When Ga₂PSb (P3m1, trigonal) is calculated with WC (remark: doubtful), the density of states within about 0.2 eV of the Fermi level is 0.052 states/eV per atom.
When Na4Cd2CS2 (P4/mmm) (on the lattice of Na4Mg2CS2) is calculated with PBE, the density of states within about 0.2 eV of the Fermi level is 0.387 states/eV per atom, the elastic constant C11 is 69.87 GPa, the elastic constant C12 is 44.55 GPa, the elastic constant C13 is 10.63 GPa, the elastic constant C33 is 42.74 GPa and the elastic constant C44 is 10.80 GPa.
We ran r²SCAN on InPdSc₂ (F4̄3m, cubic) (remark: doubtful: a missing or small moment may come from starting with too little spin, or none) and found that its density of states within about 0.2 eV of the Fermi level is 1.633 states/eV per atom and its mean Fermi velocity is 0.984 10⁵ m/s.
We ran PBE on TiNbO4 (I-4m2) (+3.6% biaxial strain in the (001) plane) and found that its density of states within about 0.2 eV of the Fermi level is 0.564 states/eV per atom, its spin polarisation near the Fermi level is 59.93 %, its largest spin moment on one atom is 0.415 μB, its energy relative to the unstrained cell is 27.03 meV/atom and its mean in-plane stress, positive in tension is 9.826 GPa.
When PtIr (R3̄m, rhombohedral) is calculated with PBE, the density of states within about 0.2 eV of the Fermi level is 1.387 states/eV per atom and the mean Fermi velocity is 4.646 10⁵ m/s.
We ran r²SCAN on Pd₂GeSi (Pmn2₁, orthorhombic) and found that its density of states within about 0.2 eV of the Fermi level is 0.288 states/eV per atom.
We ran rSCAN on TiHfCN (R3m) (+1% uniaxial strain along [11-20]) and found that its density of states within about 0.2 eV of the Fermi level is 0.299 states/eV per atom and its mean Fermi velocity is 6.631 10⁵ m/s.
When AlNiCoTi (P4mm, tetragonal) is calculated with PBE, the density of states within about 0.2 eV of the Fermi level is 0.799 states/eV per atom, the mean Fermi velocity is 2.666 10⁵ m/s, the spin polarisation near the Fermi level is 8.29 % and the largest spin moment on one atom is 0.714 μB.
We ran LDA on MnFeCo6 (P4/mmm) (-2.4% uniaxial strain along [110]) and found that its density of states within about 0.2 eV of the Fermi level is 1.549 states/eV per atom, its spin polarisation near the Fermi level is 24.64 %, its largest spin moment on one atom is 1.907 μB and its uniaxial stress, positive in tension is -12.46 GPa.
We ran PBE on PtFeNi6 (Fm-3m) and found that its density of states within about 0.2 eV of the Fermi level is 1.108 states/eV per atom, its spin polarisation near the Fermi level is -69.93 % and its largest spin moment on one atom is 3.044 μB.
When NiPdPtFe (Pmmm, orthorhombic) is calculated with LDA, the density of states within about 0.2 eV of the Fermi level is 0.965 states/eV per atom, the mean Fermi velocity is 3.019 10⁵ m/s, the spin polarisation near the Fermi level is -54.39 % and the largest spin moment on one atom is 3.003 μB.
We ran LDA on hexagonal NiS and found that its density of states within about 0.2 eV of the Fermi level is 0.599 states/eV per atom and its mean Fermi velocity is 3.661 10⁵ m/s.
We ran PBE on Al₂PtTa (I4/mmm, tetragonal) (in the unit cell of TaNiAl₂) and found that its density of states within about 0.2 eV of the Fermi level is 0.487 states/eV per atom and its mean Fermi velocity is 4.142 10⁵ m/s.
When MoTiN₂ (R3̄m, rhombohedral) is calculated with PBE, the density of states within about 0.2 eV of the Fermi level is 0.535 states/eV per atom and the mean Fermi velocity is 5.448 10⁵ m/s.
When PtSi (F-43m) is calculated with PBE, the density of states within about 0.2 eV of the Fermi level is 0.404 states/eV per atom, the mean Fermi velocity is 9.551 10⁵ m/s, the shear modulus (Hill average) is 2.43 GPa and the Young's modulus (Hill average) is 7.23 GPa.
When NiFe₂Ru (P4/mmm, tetragonal) (at p = 10 GPa) is calculated with PBE, the density of states within about 0.2 eV of the Fermi level is 1.220 states/eV per atom, the spin polarisation near the Fermi level is -13.08 % and the largest spin moment on one atom is 2.277 μB.
We ran WC on NbRuBa₂O₆ (P4/mmm, tetragonal) (+3% axial strain along [110] at fixed cross-section) and found that its density of states within about 0.2 eV of the Fermi level is 0.323 states/eV per atom, its spin polarisation near the Fermi level is -23.86 % and its largest spin moment on one atom is 0.781 μB.
When T′-phase CuPr₂O₄ (ε_biax = +1% in the (001) plane) is calculated with PBE, the density of states within about 0.2 eV of the Fermi level is 1.743 states/eV per atom, the spin polarisation near the Fermi level is 95.44 %, the largest spin moment on one atom is 1.715 μB, the energy relative to the unstrained cell is 2.744 meV/atom and the mean in-plane stress, positive in tension is 3.598 GPa. When unstrained CuPr2O4 (I4/mmm) is measured, the ordered moment is 0.4 μB (for Cu, neutron scattering).
When Nb₂AsP (Imm2, orthorhombic) (ε_biax = -2.25% in the (001) plane) is calculated with LDA, the density of states within about 0.2 eV of the Fermi level is 0.192 states/eV per atom, the energy relative to the unstrained cell is 19.40 meV/atom and the mean in-plane stress, positive in tension is -8.458 GPa.
When Sn₃Si₅ (R3m, rhombohedral) is calculated with PBEsol (remark: doubtful), the density of states within about 0.2 eV of the Fermi level is 0.040 states/eV per atom.
When hexagonal Ni2In (P63/mmc) is calculated with PBE (remark: doubtful: the average over energy may be far from the value at the Fermi level itself, and can even change the other way), the density of states within about 0.2 eV of the Fermi level is 0.660 states/eV per atom.
When GeSi₃C₄ (Cm, monoclinic) is calculated with GFN1-xTB (tight binding), the density of states within about 0.2 eV of the Fermi level is 0.239 states/eV per atom.
We ran PBE on VH (Fm-3m) (on the lattice of NiH) and found that its density of states within about 0.2 eV of the Fermi level is 0.702 states/eV per atom, its mean Fermi velocity is 3.527 10⁵ m/s, its elastic constant C11 is 349.9 GPa, its elastic constant C12 is 394.8 GPa and its elastic constant C44 is -68.53 GPa.
When Pb₃Si (P3m1, trigonal) is calculated with PBEsol, the density of states within about 0.2 eV of the Fermi level is 0.405 states/eV per atom.